Computed values

Crystal & System & Theory & Remark & Result \\
\hline
amorphous InGaZnO4 & O atom (bonded to 1 In, 1 Ga and 1 Zn; 3.70 Å from the defect) at an O vacancy holding one H (charge +1; as H on metal; the missing O was bonded to 2 In and 1 Zn; nearest metals In at 2.1 Å, In at 2.1 Å, Zn at 2.3 Å, Ga at 2.9 Å and Zn at 3.1 Å) & r²SCAN & such values missed their lab check; a learned potential made the glass; the structure isn't a minimum in HSE06 & electric quadrupole coupling constant C_Q of the O-17 nucleus 4.26 MHz; quadrupolar asymmetry parameter ηQ 0.51 \\
amorphous 1:1:4 indium-gallium-zinc oxide & O atom (bonded to 1 In and 2 Zn; to 1 In and 3 Zn without the defect; 2.44 Å from the defect) at an O vacancy (charge 0; the missing O was bonded to 1 Ga and 3 Zn; nearest metals Zn at 1.5 Å, Ga at 1.6 Å, Zn at 2.2 Å, Zn at 2.6 Å and Zn at 2.8 Å) & r²SCAN & such values missed their lab check; a learned potential made the glass; includes a lasting rearrangement of the glass; the sign means little, as η is near 1 & electric quadrupole coupling constant C_Q of the O-17 nucleus 4.62 MHz; quadrupolar asymmetry parameter ηQ 0.93 \\
otherwise Cl-covered Ge(001)-2×1 & reaction H* + H* → H2(g) (recombinative desorption) at the two atoms of one dimer (Ge-H and Ge-H), 2.56 nm² cell & transition-state theory on HSE06-D3(BJ)//r²SCAN+rVV10 & r2SCAN+rVV10 missed its lab check on barriers & log₁₀ of the first-order rate constant for barrier crossing at 300 °C, in s⁻¹ -4.9; log₁₀ of the first-order rate constant for barrier crossing at 400 °C, in s⁻¹ -2.1; log₁₀ of the first-order rate constant for barrier crossing at 500 °C, in s⁻¹ -0.1 \\
W(110)/m-HfO2(010)/W(110) stack with 5.6 extra O atoms per nm² & O atom (bonded to 1 Al at 1.87 Å, 2 Hf at 2.06 to 2.15 Å and 1 W at 2.59 Å; bonded to the added Al; 1.7 Å into the monoclinic HfO2(010) from the electrode's outer plane) at Al on W's site (in the electrode's outer plane) in a stack & LAK ΔSCF on r²SCAN geometries & atoms' shifts narrowly missed their lab check; one small model of the interface; the oxide's binding energies are probably too high & oxygen 1s photoelectron binding energy Eb below the Fermi level, calibrated to one experimental reference line 530.73 eV \\